Calculated properties

At the r2SCAN+rVV10 level, the Ta<sub>Ge</sub> defect in triclinic Ge<sub>4</sub>S<sub>3</sub>Se (space group P-1, triclinic) (ordered compound, not a random alloy, Wyckoff site 2i, 3 × S at d<sub>avg</sub> = 2.44 Å) (remark: this charge state isn't settled) shows a distance from the Ta atom to its nearest neighbour, S (charge 0) of 2.49 Å, a displacement of the Ta atom from the lattice site (charge 0) of 0.81 Å, a distance from the Ta atom to its nearest neighbour, S (charge -1) of 2.47 Å and a displacement of the Ta atom from the lattice site (charge -1) of 0.82 Å.

According to r2SCAN ΔSCF on r2SCAN+rVV10 geometries, a surface In atom (bonded to 3 As, and to Cl of the adsorbate; 0.3 Å below the adsorbate-free surface's top heavy atom) beside reacted Cl2 (split into Cl (on In) and Cl (on As)) on bare In0.5Ga0.5As(110) (coverage 0.69 per nm²) (remark: its lab check passed, but had no case like this; the alloy is an ordered stand-in; other products may be lower) has a core-level In 3d5/2 binding-energy shift (relative to the substrate's own line) of 0.14 eV, an initial-state part of the In 3d5/2 shift (relative to the substrate's own line) of -0.15 eV and a final-state (screening) part of the In 3d5/2 shift (relative to the substrate's own line) of 0.29 eV.

According to r2SCAN with semicore states, an O atom (bonded to 2 In and 2 Zn at 1.88 to 2.35 Å) in amorphous phase of In-Ga-Zn-O with 2:1:3 cation stoichiometry (defect-free quenched configuration #4) (remark: such values missed their lab check; a learned potential made the glass) has a quadrupole coupling C_Q of ¹⁷O of 2.38 MHz.

According to rev-vdW-DF2, transfer of PF<sub>3</sub> from adsorbed Rh(PF<sub>3</sub>) to the Rh(100) surface, leaving a Rh adatom (remark: this method puts whole depositions too far uphill; a ligand is bound by another atom than usual) has a reaction energy (each species adsorbed separately) of -0.12 eV.

According to PBEsol on r2SCAN geometries, interstitially incorporated W in amorphous Zr<sub>2</sub>Al<sub>2</sub>O<sub>7</sub> (in charge state +5, mean value across supercells) (remark: not checked against measurements; a learned potential made the glass; a saddle is unconfirmed; a lower path may be missing) has a barrier to migrate 10 Å from its lowest site of 7.43 eV.

At the RPBE//rev-vdW-DF2 level, the conversion of adsorbed CH<sub>2</sub>CH(CH)O and adsorbed oxygen into adsorbed CHCH(CH)O and adsorbed OH on Ir(100) (remark: not checked against measurements) shows a reaction energy (each species adsorbed separately) of -0.14 eV.

According to harmonic transition-state theory on rev-vdW-DF2, the reaction cyclo[CH2CH2CH2CHCH]* → cyclo[CH2CH2CHCHCH]* + H* on Si-terminated HfSi(210) (axes b < c < a) (remark: this method missed its lab check on barriers) has a log10 of the forward rate constant in s⁻¹ (200 °C) of 4.7, a log10 of the forward rate constant in s⁻¹ (300 °C) of 6.0, a log10 of the forward rate constant in s⁻¹ (400 °C) of 6.9, a log10 of the backward rate constant in s⁻¹ (300 °C, per site at unit coverages) of 9.5 and a log10 of the reaction probability per collision from the gas (300 °C) of -2.9.

At the RPBE ΔSCF on r2SCAN+rVV10 geometries level, a surface Ti atom (bonded to 9 Ti, and to S of the adsorbate; 0.2 Å above the adsorbate-free surface's top heavy atom; one of 2 alike) beside reacted EtSH (split into C2H5S (on Ti) and H (on Ti)) on Ti(0001) (clean surface) (θ = 0.84 nm⁻²) (remark: its lab check passed, but had no case like this; other products may be lower) shows a core-level Ti 2p3/2 binding energy (from the Fermi level, calibrated to one measured line) of 453.83 eV and a core-level Ti 2p3/2 binding-energy shift (relative to the substrate's own line) of 0.10 eV.